Within LAK on r²SCAN geometries, a Ga atom (bonded to 4 O; 3.36 Å from the defect) at an O vacancy holding two H (charge +2; as one H on metal and a hydroxyl; the missing O was bonded to 2 Ga and 1 Zn; nearest metals Ga at 1.8 Å, Zn at 2.0 Å, Ga at 2.7 Å, Zn at 3.1 Å and Zn at 3.6 Å) in low-density amorphous structure of InGaZnO$_{4}$ at 5.24 grams per cubic centimetre (remark: such values missed their lab check; a learned potential made the glass; the sign means little, as η is near 1) is found to have a ⁷¹Ga QCC (C_Q) of 18.4 MHz.